Calculated properties

When the reaction C2H4(g) → C2H4* (addition to dangling bonds; one C atom bonds to each site) at neighbouring atoms of two dimers in one row (bare Ge and bare Ge) on clean Si(001)-2x1 (in-plane supercell area 2.36 nm²) is calculated with r2SCAN+rVV10 (remark: a state with two lone dangling bonds may have a lower, spin-polarized form), the C–Ge bond distance in the final state (FS) for the shorter of the two new bonds is 2.03 Å and the longer of the two new C-Ge bond distances in the product is 2.04 Å.